amorphous InGaZnO4 of low density (4.75 g/cm³), Ga atom (bonded to 4 O at 1.81 to 1.92 Å), defect-free, quenched sample 7 / r2SCAN with semicore states (remark: such values missed their lab check; a learned potential made the glass) / ⁷¹Ga QCC (C_Q): -21.6 MHz